Simulation summary

r2SCAN predicts that VSb2 [I4/mcm] (no spin) has a heat of formation of -0.06 eV per atom.

r²SCAN+rVV10 gives AlAs₃Zn₃ [No. 8] a heat of formation of -0.26 eV per atom.

r2SCAN predicts that AlTc₂ [No. 139] has a heat of formation of -0.46 eV per atom.

r2SCAN gives AlFeGa₂ [No. 136] a heat of formation of -0.11 eV per atom.

r²SCAN+rVV10 predicts that F₂HO₄PZr [No. 12] has a heat of formation of -2.90 eV per atom.

r2SCAN predicts that N₃TaZr₂ [No. 194] has a heat of formation of -1.67 eV per atom.

r²SCAN+U predicts that Mo₃O₅ [No. 15] has a heat of formation of -1.92 eV per atom.

r2SCAN predicts that Pt2WO5 [Cm] has a heat of formation of -1.30 eV per atom.

r²SCAN+rVV10 gives BaC₅Ga₄ [No. 111] a heat of formation of 0.66 eV per atom.

r2SCAN gives GaIn₂O₆V [No. 187] a heat of formation of -2.08 eV per atom.

HSE06 predicts that defect stannite Ga₂Se₄Zn has a heat of formation of -0.77 eV per atom.

r²SCAN+U+rVV10 gives ClCo₂F₃ [No. 2] a heat of formation of -1.99 eV per atom.

r²SCAN+rVV10 gives Mn2Re4O16(O2)·12H2O [P-1] a heat of formation of -1.31 eV per atom.

r²SCAN+D4 gives Ag₂Ti [No. 191] a heat of formation of 0.12 eV per atom.

r2SCAN predicts that O₆TiZr₂ [No. 70] has a heat of formation of -3.54 eV per atom.

r2SCAN gives Si₃SrW₅ [No. 99] a heat of formation of -0.05 eV per atom.

r2SCAN predicts that Al₄SiW₂ [No. 12] has a heat of formation of -0.17 eV per atom.

r2SCAN predicts that F₄HgZn [No. 88] has a heat of formation of -2.08 eV per atom.

r²SCAN+U+rVV10 predicts that F₇LaV [No. 2] has a heat of formation of -3.67 eV per atom.

r²SCAN+U gives Cr₂In₂O₇ [No. 12] a heat of formation of -1.93 eV per atom.

r²SCAN+U+rVV10 predicts that TiNb2O6 [P42/mnm] has a heat of formation of -2.99 eV per atom.

r²SCAN+rVV10 gives GaMoSbSe₅ [No. 2] a heat of formation of -0.55 eV per atom.

r2SCAN predicts that Cu₉Ni₂S₁₆Ta₄Zn [No. 121] has a heat of formation of -0.69 eV per atom.

r²SCAN+U+rVV10 predicts that AlBiNi₂O₆ [No. 146] has a heat of formation of -1.67 eV per atom.

r2SCAN gives BaGdO [No. 129] a heat of formation of -2.03 eV per atom.

r2SCAN gives B₂GaPt₂ [No. 4] a heat of formation of -0.28 eV per atom.

r²SCAN+rVV10 gives BaP₂Se₂Th₂ [No. 82] a heat of formation of -1.80 eV per atom.

r²SCAN+rVV10 predicts that BiInNb₆ [No. 200] has a heat of formation of -0.06 eV per atom.

r²SCAN+rVV10 gives Mg3VN2Se2 [Pca21] a heat of formation of -1.30 eV per atom.

r2SCAN gives Au₄Cs₃Rb [No. 229] a heat of formation of -0.35 eV per atom.

r²SCAN+rVV10 gives F₁₃Ge₂Sc₂Te [No. 14] a heat of formation of -3.17 eV per atom.

r2SCAN gives Fe₈Nb₃Zr [No. 156] a heat of formation of -0.06 eV per atom.